Computed values

Calculations on the Ta(CH₃O)₅···HCOOH precursor complex on the gas-phase protolysis pathway to Ta(CH₃O)₄(HCOO) + CH₃OH (singlet) with ωB97X-D3(BJ) yield an entropy change from the isolated reactants at 298 K and 1 bar of -161.3 J/(mol K) and a Hirshfeld charge of the first reactant fragment of 0.10 e.
Calculations on the reactant complex (RC) for the addition reaction WOF₄ + HF → W(OH)F₅ in the gas phase (singlet) with ωB97X-D3(BJ) yield an entropy change from the isolated reactants at 298 K and 1 bar of -112.1 J/(mol K) and a Hirshfeld charge of the first reactant fragment of -0.16 e.
Calculations on a gas-phase ligand-exchange intermediate (reactants Ti(CH₃)Cl₃ + AlI₃, products Ti(CH₃)Cl₂I + AlClI₂) (singlet, with both the old and the new bonds) with ωB97X-D3(BJ) yield an entropy change from the isolated reactants at 298 K and 1 bar of -171.3 J/(mol K) and a Hirshfeld charge of the first reactant fragment of 0.01 e.
Calculations on the pre-reaction complex of the gas-phase ligand exchange TaH₃Br₂ + AlH₃ → TaH₄Br + AlH₂Br (singlet) with ωB97X-D3(BJ) yield an entropy change from the isolated reactants at 298 K and 1 bar of -156.2 J/(mol K), an additional inter-reactant Ta–Al bond distance of 2.77 angstrom, a MBO(Ta–Al) for the additional bond between reactants 1 and 2 of 0.49, an additional inter-reactant H–Al bond distance of 1.73 angstrom, a MBO(H–Al) for the additional bond between reactants 1 and 2 of 0.39 and a Hirshfeld charge of the first reactant fragment of 0.03 e.
Calculations on the reactant complex of the gas-phase reaction Mo(MeCp)(CO)(NO) + Si(CH3)(OSiH3)3 → Mo(Si(OSiH3)3)(MeCp)(CH3)(CO)(NO) (singlet; second reactant: a molecular model of a methyl; surface modeled: a low-k organosilicate) with ωB97X-D3(BJ) yield an entropy change from the isolated reactants at 298 K and 1 bar of -218.5 J/(mol K), an additional inter-reactant Mo–Si bond distance of 2.47 angstrom, a MBO(Mo–Si) for the additional bond between reactants 1 and 2 of 0.76, an additional inter-reactant Mo–H bond distance of 1.73 angstrom, a MBO(Mo–H) for the additional bond between reactants 1 and 2 of 0.59 and a Hirshfeld charge of the first reactant fragment of 0.20 e.
Calculations on the reactant-side complex (gas-phase oxidative addition, Mo(CH₂CHCHCH₂)₂ + Si₂H₆ → Mo(CH₂CHCHCH₂)₂(SiH₃)₂) (triplet) with ωB97X-D3(BJ) yield an entropy change from the isolated reactants at 298 K and 1 bar of -166.2 J/(mol K), an additional inter-reactant Mo–H bond distance of 1.77 angstrom, a MBO(Mo–H) for the additional bond between reactants 1 and 2 of 0.51, an additional inter-reactant C–Si bond distance of 2.78 angstrom, a MBO(C–Si) for the additional bond between reactants 1 and 2 of 0.18 and a Hirshfeld charge of the first reactant fragment of 0.17 e.
Calculations on the product complex (PC) for the ligand exchange AlF₃(g) + Ga(CH₃)₃(g) → Al(CH₃)F₂(g) + Ga(CH₃)₂F(g) (singlet) with ωB97X-D3(BJ) yield an entropy change from the isolated reactants at 298 K and 1 bar of -161.3 J/(mol K), an additional inter-reactant F–Ga bond distance of 2.01 angstrom, a MBO(F–Ga) for the additional bond between reactants 1 and 2 of 0.39 and a Hirshfeld charge of the first reactant fragment of -0.18 e.
With ωB97X-D3(BJ), we obtain for the PtClF(CO)₂···HF precursor complex on the gas-phase protolysis pathway to PtF₂(CO)₂ + HCl (singlet) an entropy change from the isolated reactants at 298 K and 1 bar of -123.3 J/(mol K) and a Hirshfeld charge of the first reactant fragment of 0.13 e.
Calculations on the AlH(CH₃)(OH)···H₂O precursor complex on the gas-phase protolysis pathway to AlH(OH)₂ + CH₄ (singlet) with ωB97X-D3(BJ) yield an entropy change from the isolated reactants at 298 K and 1 bar of -133.7 J/(mol K) and a Hirshfeld charge of the first reactant fragment of -0.24 e.
With ωB97X-D3(BJ), we obtain for the product complex (PC) for the abstraction WBr₅(g) + SiCl₃(g) → WBr₄(g) + SiBrCl₃(g) (triplet) an entropy change from the isolated reactants at 298 K and 1 bar of -176.3 J/(mol K), a Hirshfeld charge of the first reactant fragment of -0.15 e and a sum of atomic spin populations over the first reactant of 1.99.
With ωB97X-D3(BJ), we obtain for the exit-channel complex of the gas-phase protolysis PtF₆ + (CH₃)₂NNH₂ ⟶ Pt(CH₃N(CH₃)NH)F₅ + HF (triplet) an entropy change from the isolated reactants at 298 K and 1 bar of -128.8 J/(mol K), a Hirshfeld charge of the first reactant fragment of -0.54 e and a sum of atomic spin populations over the first reactant of 1.09.
Calculations on the product complex of the gas-phase protolysis MoHCp(CO)3 + HI → MoHI(CO)3 + CpH (singlet) with ωB97X-D3(BJ) yield an entropy change from the isolated reactants at 298 K and 1 bar of -155.2 J/(mol K) and a Hirshfeld charge of the first reactant fragment of 0.25 e.